DFT results

* Pb₆SeSTe₄ (No. 12): optB88-vdW (remark: doubtful: it includes the strain energy of another functional's geometry) Pb₃SeTe₂–Pb₃STe₂ mixing energy (P3̄m1 endmembers as reference) 0.893 meV per atom